Calculated properties

* the aqueous oxidation of the In-N bond of InCl2(H2O)-NH2 (a cluster model of InN) by Br2, 3 further explicit waters, etchant at 1 mol/L, multistep oxidation: ωB97M-V/C-PCM//B3LYP-D4 (remark: this method missed its lab check; the change with temperature is unreliable; rough, as its top isn't a saddle; the metal has fewer neighbors than in many solids, so may react far more easily than its film; the metal may hold too few waters; ωB97M-V's barriers on metals are below measured ones) log10 of the pseudo-first-order Eyring rate constant per bond in s⁻¹ at 80 °C and 1 mol/L etchant 2.5
* wet-etch step in which H3PO4 in water breaks the Sn-O bond of the SnO cluster model Sn(OH)-OSnOH, microsolvated by 3 extra waters, 1 mol/L etchant, metal binds the entering ligand first: LC-ωPBE-D3(BJ)/SMD//B3LYP-D4 (remark: this method missed its lab check; the change with temperature is unreliable; rough, as its top isn't a saddle; the metal has fewer neighbors than in many solids, so may react far more easily than its film; the metal may hold too few waters; ωB97M-V's barriers on metals are below measured ones; forms with a further bridge, which can be much lower, were left out) log10 of the pseudo-first-order Eyring rate constant per bond in s⁻¹ at 80 °C and 1 mol/L etchant 8.6, log10 of the pseudo-first-order Eyring rate constant per bond in s⁻¹ at 160 °C and 1 mol/L etchant 9.1
* the aqueous cleavage of the Si-Ge bond of Si(GeH3)(OH)2-GeH3 (a cluster model of SiGe) by F⁻, 2 further explicit waters, etchant at 1 mol/L, associative path: r2SCAN-D4/SMD//B3LYP-D4 (remark: this method missed its lab check; the change with temperature is unreliable; ωB97M-V's barriers for Ge and SiGe are far above those from measured etch rates) log10 of the pseudo-first-order Eyring rate constant per bond in s⁻¹ at 80 °C and 1 mol/L etchant 9.0
* OH⁻ attack on the Si-O bond of Si(OH)3-OH in water, associative attack at 1 molar etchant, with 2 more water molecules included explicitly: PBE0-D3(BJ)/SMD//B3LYP-D4 (remark: this method missed its lab check; the change with temperature is unreliable) log10 of the pseudo-first-order Eyring rate constant per bond in s⁻¹ at 80 °C and 1 mol/L etchant 5.2
* aqueous reaction Si(NH2)3-NH2 + HF2⁻ (Si–N scission, SiN_x cluster model), associative attack at 1 molar etchant, with 6 more water molecules included explicitly: LC-ωPBE-D3(BJ)/SMD//B3LYP-D4 (remark: this method missed its lab check; the change with temperature is unreliable; ωB97M-V's Si-N barriers are far below those from measured etch rates) log10 of the pseudo-first-order Eyring rate constant per bond in s⁻¹ at 80 °C and 1 mol/L etchant 8.8
* wet-etch step in which H3PO4 in water breaks the Ge-O bond of the SiGe cluster model GeH(SiH3)2-OH, associative attack at 1 molar etchant, with 3 more water molecules included explicitly: PBE0-D3(BJ)/SMD//B3LYP-D4 (remark: this method missed its lab check; the change with temperature is unreliable) log10 of the pseudo-first-order Eyring rate constant per bond in s⁻¹ at 80 °C and 1 mol/L etchant 5.1, log10 of the pseudo-first-order Eyring rate constant per bond in s⁻¹ at 160 °C and 1 mol/L etchant 4.8
* wet-etch step in which H3PO4 in water breaks the Si-O bond of the SiO2 cluster model Si(OSiH3)F2-OSiH3, associative attack at 1 molar etchant, with 2 more water molecules included explicitly: ωB97M-V/C-PCM//B3LYP-D4 (remark: this method missed its lab check; the change with temperature is unreliable) log10 of the pseudo-first-order Eyring rate constant per bond in s⁻¹ at 80 °C and 1 mol/L etchant 1.6, log10 of the pseudo-first-order Eyring rate constant per bond in s⁻¹ at 160 °C and 1 mol/L etchant 1.9
* wet-etch step in which H3PO4 in water breaks the In-N bond of the InN cluster model InF2(H2O)-NHIn(OH)2(H2O), microsolvated by 3 extra waters, 1 mol/L etchant, metal binds the entering ligand first: LC-ωPBE-D3(BJ)/SMD//B3LYP-D4 (remark: this method missed its lab check; the change with temperature is unreliable; the metal has fewer neighbors than in many solids, so may react far more easily than its film; the metal may hold too few waters; ωB97M-V's barriers on metals are below measured ones; forms with a further bridge, which can be much lower, were left out) log10 of the pseudo-first-order Eyring rate constant per bond in s⁻¹ at 80 °C and 1 mol/L etchant 0.2, log10 of the pseudo-first-order Eyring rate constant per bond in s⁻¹ at 160 °C and 1 mol/L etchant 2.3
* cleavage of the Si-H bond of Si(GeH3)3-H (a cluster model of SiGe) by OH⁻ with N(CH3)4⁺ in aqueous solution, extra explicit H2O: 3, etchant: 1 mol/L, preassociated, mechanism: associative: r2SCAN-D4/SMD//B3LYP-D4 (remark: this method missed its lab check; the change with temperature is unreliable) log10 of the per-bond transition state theory rate in s⁻¹ at 80 °C with 1 M preformed etchant complex 0.4
* the aqueous cleavage of the Si-H bond of Si(SiH3)F2-H (a cluster model of silicon) by acid hydrolysis with H3O⁺, 3 further explicit waters, etchant at 1 mol/L, associative path: ωB97M-V/C-PCM//B3LYP-D4 (remark: this method missed its lab check; the change with temperature is unreliable; probably too high, as the hydronium must stay beside the bond) log10 of the pseudo-first-order Eyring rate constant per bond in s⁻¹ at 80 °C and 1 mol/L etchant -5.9, log10 of the pseudo-first-order Eyring rate constant per bond in s⁻¹ at 160 °C and 1 mol/L etchant -4.3
* Ge-Ge bond oxidation of Ge(GeH3)(SiH3)(OH)-GeH3 (SiGe cluster model) by peracetic acid in aqueous solution, etchant conc. 1 M, single-step oxidation, 3 added explicit H₂O: PBE0-D3(BJ)/SMD//B3LYP-D4 (remark: this method missed its lab check; ωB97M-V's barriers for Ge and SiGe are far above those from measured etch rates) log10 of the pseudo-first-order Eyring rate constant per bond in s⁻¹ at 25 °C and 1 mol/L etchant -6.0
* the aqueous cleavage of the Zr-O bond of Zr(OSiH3)2(OH)-OSiH3 (a cluster model of a silicate of Zr) by H2O2 (keeping its O-O bond), 3 further explicit waters, etchant at 1 mol/L, a path on which the metal first binds the new group: PBE0-D3(BJ)/SMD//B3LYP-D4 (remark: this method missed its lab check; the change with temperature is unreliable; the metal has fewer neighbors than in many solids, so may react far more easily than its film; the metal may hold too few waters; ωB97M-V's barriers on metals are below measured ones; forms with a further bridge, which can be much lower, were left out) log10 of the pseudo-first-order Eyring rate constant per bond in s⁻¹ at 80 °C and 1 mol/L etchant 8.3
* H3O⁺-assisted hydrolysis of Ga(OH)F(H2O)–NHGa(OH)2(H2O) (a cluster mimicking GaN) at the Ga–N bond in water, hydrolytic pathway, 1 M etchant, 3 added explicit waters: ωB97M-V/C-PCM//B3LYP-D4 (remark: this method missed its lab check; the change with temperature is unreliable; the metal has fewer neighbors than in many solids, so may react far more easily than its film; the metal may hold too few waters; ωB97M-V's barriers on metals are below measured ones; forms with a further bridge, which can be much lower, were left out) log10 of the pseudo-first-order Eyring rate constant per bond in s⁻¹ at 80 °C and 1 mol/L etchant 3.5, log10 of the pseudo-first-order Eyring rate constant per bond in s⁻¹ at 160 °C and 1 mol/L etchant 5.4
* the aqueous cleavage of the Ti-N bond of TiF3-NHTi(OH)3 (a cluster model of the oxidised surface of a nitride of Ti) by HO2⁻ (keeping its O-O bond), 3 further explicit waters, etchant at 1 mol/L, a path on which the metal first binds the new group: LC-ωPBE-D3(BJ)/SMD//B3LYP-D4 (remark: this method missed its lab check; the change with temperature is unreliable; the metal has fewer neighbors than in many solids, so may react far more easily than its film; the metal may hold too few waters; ωB97M-V's barriers on metals are below measured ones; forms with a further bridge, which can be much lower, were left out) log10 of the pseudo-first-order Eyring rate constant per bond in s⁻¹ at 80 °C and 1 mol/L etchant 8.5
* Zr–O bond cleavage in Zr(OH)3-OZr(OH)3 (a cluster model of ZrO2) by OH⁻ in aqueous solution, hydrolytic pathway, 1 M etchant, 3 added explicit waters: PBE0-D3(BJ)/SMD//B3LYP-D4 (remark: this method missed its lab check; the change with temperature is unreliable; the metal has fewer neighbors than in many solids, so may react far more easily than its film; the metal may hold too few waters; ωB97M-V's barriers on metals are below measured ones; forms with a further bridge, which can be much lower, were left out) log10 of the pseudo-first-order Eyring rate constant per bond in s⁻¹ at 80 °C and 1 mol/L etchant 6.6
* Ge–O bond cleavage in Ge(OH)3-OH by F⁻ in aqueous solution, associative attack at 1 molar etchant, with 3 more water molecules included explicitly: DLPNO-CCSD(T)/CBS//B3LYP-D4 plus ωB97M-V/SMD solvation (remark: this method missed its lab check) log10 of the pseudo-first-order Eyring rate constant per bond in s⁻¹ at 25 °C and 1 mol/L etchant -0.8
* Si–N bond scission in aqueous SiF3-NHSi(CH3)3, a molecular model of SiCN, by H2O with the aid of H3PO4, associative attack at 1 molar etchant, with 3 more water molecules included explicitly: ωB97M-V/C-PCM//B3LYP-D4 (remark: this method missed its lab check; the change with temperature is unreliable; ωB97M-V's Si-N barriers are far below those from measured etch rates) log10 of the pseudo-first-order Eyring rate constant per bond in s⁻¹ at 80 °C and 1 mol/L etchant 3.0, log10 of the pseudo-first-order Eyring rate constant per bond in s⁻¹ at 160 °C and 1 mol/L etchant 4.5
* aqueous cleavage of the Si-C bond of Si(OH)2F-CH2SiH3 (a cluster model of SiC or SiCO) by water (helped by NH3), associative attack at 1 molar etchant, with 3 more water molecules included explicitly: r2SCAN-D4/SMD//B3LYP-D4 (remark: this method missed its lab check; the change with temperature is unreliable) log10 of the pseudo-first-order Eyring rate constant per bond in s⁻¹ at 80 °C and 1 mol/L etchant -6.0
* the aqueous oxidation of the Si-Si bond of SiH(OSiH3)2-SiH3 (a cluster model of silicon's native oxide) by ClO⁻, 3 further explicit waters, etchant at 1 mol/L, multistep oxidation: LC-ωPBE-D3(BJ)/SMD//B3LYP-D4 (remark: this method missed its lab check; the change with temperature is unreliable; only the oxidant's O transfer was searched, and its Cl transfer may be much faster) log10 of the pseudo-first-order Eyring rate constant per bond in s⁻¹ at 80 °C and 1 mol/L etchant 3.0
* aqueous reaction SiF3-NHSiH3 + OH⁻ (Si–N scission, SiN_x cluster model), 1 further explicit water, etchant at 1 mol/L, associative path: PBE0-D3(BJ)/SMD//B3LYP-D4 (remark: this method missed its lab check; the change with temperature is unreliable; with so few waters the barrier may be far off; ωB97M-V's Si-N barriers are far below those from measured etch rates) log10 of the pseudo-first-order Eyring rate constant per bond in s⁻¹ at 80 °C and 1 mol/L etchant 3.3
* reaction of the SiGe model cluster SiH(OH)2-GeH3 with OH⁻ and N(CH3)4⁺ in water that breaks the Si–Ge bond, extra explicit H2O: 3, etchant: 1 mol/L, preassociated, mechanism: associative: ωB97M-V/C-PCM//B3LYP-D4 (remark: this method missed its lab check; the change with temperature is unreliable; ωB97M-V's barriers for Ge and SiGe are far above those from measured etch rates) log10 of the per-bond transition state theory rate in s⁻¹ at 80 °C with 1 M preformed etchant complex 7.3
* the aqueous cleavage of the Si-O bond of Si(OH)3-OSi(OH)3 (a cluster model of SiO2) by H3PO4 with H3O⁺, 3 further explicit waters, etchant at 1 mol/L, its parts already together, associative path: ωB97M-V/C-PCM//B3LYP-D4 (remark: this method missed its lab check; the change with temperature is unreliable) log10 of the per-bond transition state theory rate in s⁻¹ at 80 °C with 1 M preformed etchant complex -0.7, log10 of the per-bond transition state theory rate in s⁻¹ at 160 °C with 1 M preformed etchant complex -0.5
* the aqueous cleavage of the Si-O bond of Si(CH3)2-O in the ring Si(CH3)2O(SiH2O)2 (a cluster model of a low-k organosilicate) by HF2⁻, 3 further explicit waters, etchant at 1 mol/L, associative path: r2SCAN-D4/SMD//B3LYP-D4 (remark: this method missed its lab check; the change with temperature is unreliable) log10 of the pseudo-first-order Eyring rate constant per bond in s⁻¹ at 80 °C and 1 mol/L etchant -1.5
* oxidation of the Si–H bond in the silicon cluster model Si(SiH3)2(OH)–H by aqueous H2O2, reactants plus 3 explicit H2O, etchant conc. 1 M, multistep oxidative route: r2SCAN-D4/SMD//B3LYP-D4 (remark: this method missed its lab check; the change with temperature is unreliable) log10 of the pseudo-first-order Eyring rate constant per bond in s⁻¹ at 80 °C and 1 mol/L etchant 0.6